DFT results

Formula & System & Method & Remark & Apparent barrier (transition state vs. separated reactants) [eV] \\
\hline
amorphous SiO2 with 4.1 OH per nm² & reaction [C2F3O2]* + Hf(NMe2)4 → NMe2* + [C2F3O2]Hf(NMe2)3 (Hf(NMe2)4 = tetrakis(dimethylamido)hafnium) at a full inhibitor layer of CF3COOH (bound by CF3COOH + OH* → C2O2F3* + H2O; 3.4 per nm²), 1.45 nm² cell & HSE06-D3(BJ)//r2SCAN+rVV10 & not checked against measurements; a higher saddle may lie on the way; from a constrained structure, not a true saddle; one patch of a glass that a learned potential made; the slab has a lower form & -0.28 \\